{"formula": "Ag₂NiSn", "sg": "Pm, monoclinic", "case": "+1.5% biaxial strain parallel to (001)", "xc": "PBEsol", "a [Å]": 5.271, "b-axis length [Å]": 4.512, "c lattice constant [Å]": 5.555, "density ρ [g/cm^3]": 9.885, "average nearest-neighbor distance [Å]": 2.683, "shortest center-to-vertex distance in the Sn coordination polyhedron [Å]": 2.618}
{"formula": "InAlPAs", "sg": "P3m1", "xc": "r²SCAN", "a [Å]": 4.080, "c lattice constant [Å]": 20.19, "density ρ [g/cm^3]": 4.240, "average nearest-neighbor distance [Å]": 2.479}
{"formula": "CaZrMn₂Co₂", "sg": "Imm2, orthorhombic", "xc": "PBEsol", "a [Å]": 4.980, "b-axis length [Å]": 5.059, "c lattice constant [Å]": 6.840, "density ρ [g/cm^3]": 6.921, "average nearest-neighbor distance [Å]": 2.578, "shortest center-to-vertex distance in the Zr coordination polyhedron [Å]": 2.822}
{"formula": "Ni₆BSi₂", "sg": "P6̄2m, hexagonal", "xc": "PBEsol", "a [Å]": 6.076, "c lattice constant [Å]": 2.806, "density ρ [g/cm^3]": 7.758, "average nearest-neighbor distance [Å]": 2.212, "experimental value": "a = 6.105, c = 2.895 Å (Fe2P type)"}
{"formula": "Ga₂AlAs₂Sb", "sg": "Imm2, orthorhombic", "case": "+0.75% [100] uniaxial strain", "xc": "r²SCAN", "a [Å]": 4.158, "b-axis length [Å]": 4.131, "c lattice constant [Å]": 17.43, "density ρ [g/cm^3]": 4.861, "average nearest-neighbor distance [Å]": 2.508, "shortest center-to-vertex distance in the Sb coordination polyhedron [Å]": 2.613}
{"formula": "CoAgTe₄", "sg": "P2/m, monoclinic", "xc": "rev-vdW-DF2", "a [Å]": 5.205, "b-axis length [Å]": 3.923, "c lattice constant [Å]": 7.306, "density ρ [g/cm^3]": 7.546, "average nearest-neighbor distance [Å]": 2.600, "conventional unit cell angle β [°]": 92.83}
{"formula": "GeCO₄", "sg": "C2, monoclinic", "xc": "PBE", "a [Å]": 9.138, "b-axis length [Å]": 5.424, "c lattice constant [Å]": 7.023, "density ρ [g/cm^3]": 2.842, "average nearest-neighbor distance [Å]": 1.471, "conventional unit cell angle β [°]": 93.69}
{"formula": "TiNiSi4", "sg": "F222", "case": "at 5 GPa", "xc": "PBEsol", "a [Å]": 4.589, "b-axis length [Å]": 7.780, "c lattice constant [Å]": 8.471, "density ρ [g/cm^3]": 4.808, "average nearest-neighbor distance [Å]": 2.492, "shortest center-to-vertex distance in the Si coordination polyhedron [Å]": 2.487}
{"formula": "HfZrTi₂O₈", "sg": "P422, tetragonal", "case": "-4.5% [110] uniaxial strain", "xc": "r²SCAN", "a [Å]": 5.031, "c lattice constant [Å]": 4.903, "density ρ [g/cm^3]": 6.622, "average nearest-neighbor distance [Å]": 1.914, "shortest center-to-vertex distance in the O coordination polyhedron [Å]": 1.867, "longest center-to-vertex distance in the O coordination polyhedron [Å]": 1.875}
{"formula": "BiInS₂Te", "sg": "Imm2, orthorhombic", "case": "at a pressure of 1 GPa", "xc": "PBE", "a [Å]": 7.341, "b-axis length [Å]": 7.465, "c lattice constant [Å]": 12.41, "density ρ [g/cm^3]": 5.035, "average nearest-neighbor distance [Å]": 2.625, "shortest center-to-vertex distance in the S coordination polyhedron [Å]": 2.516}
{"formula": "Cr₂Nb₂C₃Si", "sg": "P3m1, trigonal", "case": "+0.5% biaxial strain parallel to (0001)", "xc": "LDA", "a [Å]": 3.021, "c lattice constant [Å]": 21.64, "density ρ [g/cm^3]": 6.873, "average nearest-neighbor distance [Å]": 2.133, "shortest center-to-vertex distance in the Si coordination polyhedron [Å]": 2.497, "longest center-to-vertex distance in the Si coordination polyhedron [Å]": 3.172}
{"formula": "VPtS₂Se₂", "sg": "P3̄m1, trigonal", "case": "+0.8% biaxial strain parallel to (0001)", "xc": "PBE+D3(BJ)", "a [Å]": 3.542, "c lattice constant [Å]": 20.74, "density ρ [g/cm^3]": 6.898, "average nearest-neighbor distance [Å]": 2.444, "shortest center-to-vertex distance in the V coordination polyhedron [Å]": 2.420, "longest center-to-vertex distance in the V coordination polyhedron [Å]": 2.516}
{"formula": "Hf₂Ti₃N₅", "sg": "Immm, orthorhombic", "xc": "PBEsol", "a [Å]": 3.067, "b-axis length [Å]": 4.348, "c lattice constant [Å]": 15.30, "density ρ [g/cm^3]": 9.290, "average nearest-neighbor distance [Å]": 2.136, "shortest center-to-vertex distance in the Hf coordination polyhedron [Å]": 2.172}
{"formula": "Mn₃Fe₃Sn₂", "sg": "P6̄m2, hexagonal", "case": "+1.5% biaxial strain parallel to (0001)", "xc": "PBE", "a [Å]": 5.560, "c lattice constant [Å]": 4.229, "density ρ [g/cm^3]": 8.357, "average nearest-neighbor distance [Å]": 2.548, "shortest center-to-vertex distance in the Sn coordination polyhedron [Å]": 2.758, "longest center-to-vertex distance in the Sn coordination polyhedron [Å]": 2.786}
{"formula": "K₄Ni₂VO₆", "sg": "C2/m, monoclinic", "xc": "PBE+U", "a [Å]": 9.143, "b-axis length [Å]": 6.230, "c lattice constant [Å]": 7.804, "conventional unit cell angle β [°]": 91.50}
{"formula": "ThB₁₂", "sg": "Fm3̄m, cubic", "case": "+1.2% biaxial strain parallel to (111)", "xc": "r²SCAN", "a [Å]": 7.652, "density ρ [g/cm^3]": 5.363, "average nearest-neighbor distance [Å]": 1.844, "shortest center-to-vertex distance in the B coordination polyhedron [Å]": 1.750, "longest center-to-vertex distance in the B coordination polyhedron [Å]": 1.832, "strain perpendicular to the (111) plane [%]": -0.277, "experimental value": "unstrained ThB12 (fcc, Fm-3m): a = 7.612 Å"}